First-principles data

ferroelectric orthorhombic hafnium dioxide, titanium substitutional on hafnium neighboring a magnesium substitutional on hafnium
functional: DFT-HSE06
remark: Mg_Hf–Ti_Hf(-4) may not be converged
Eb (positive if bound) for Fermi level at the conduction band minimum: -0.58 eV

ordered Hf₀.₅Zr₀.₅O₂ in Pc, no. 7, tungsten substitutional on hafnium neighboring a lanthanum substitutional on hafnium, alloy with ordered site occupancy
functional: DFT-HSE06
remark: some electrons of La_Hf–W_Hf(-5) may be the host's own; La_Hf–W_Hf(-5) may not be converged; some electrons of W_Hf(-4) may be the host's own
Eb (positive if bound) for La_Hf′ + W_Hf′′′′ ⇌ (La_Hf-W_Hf)′′′′′: 0.06 eV